Calculated properties

pristine platinum (111) substrate, surface Pt atom (bonded to 9 Pt, and to W of the adsorbate; 0.1 Å above the adsorbate-free surface's top heavy atom; one of 3 alike) beside the adsorbed product of the step WCl4* → WCl3* + Cl* (earlier: WCl5 dissociates at its bond to Cl), at a coverage of 0.94/nm²
functional: r2SCAN ΔSCF on r2SCAN+rVV10 geometries
remark: its lab check passed, but had no case like this; the program warned about the relaxation's electronic state; the product may have lower forms
core-level Pt 4f7/2 binding energy (from the Fermi level, calibrated to one measured line): 71.46 eV
core-level Pt 4f7/2 binding-energy shift (relative to the substrate's own line): 0.40 eV
initial-state part of the Pt 4f7/2 shift (relative to the substrate's own line): 0.11 eV
final-state (screening) part of the Pt 4f7/2 shift (relative to the substrate's own line): 0.29 eV